| compound | symmetry | system | functional | CIELAB a* − b* |
|---|---|---|---|---|
| Mg2Pt2Sn | P-3m1 | - | r2SCAN | 1 |
| Li2AgSn2 | I41/amd, #141 | wavelength: 633, thickness: 10 | PBEsol | 14 |
| TaNbS4 | P-3m1, #164 | - | r2SCAN | -24 |
| Li3Cu2P2 | P3m1, #156 | - | r2SCAN | 11 |
| InWO3 | Pm-3m, #221 | wavelength: 633, thickness: 10 | PBEsol | -4 |
| BaCu2Si2 | I4/mmm, #139 | - | r2SCAN | 1 |
| Zr2Al4C5 | R-3m, #166 | - | r2SCAN | -9 |
| Li15Cu8As6 | R-3m, #166 | wavelength: 633, thickness: 10 | r2SCAN | -5 |
| Mg6Ir7Al16 | Fm-3m | - | r2SCAN | -12 |
| Li6Pt7Al16 | Fm-3m | - | r2SCAN | -10 |
| HgMo6S8 Chevrel phase | - | - | r2SCAN | 4 |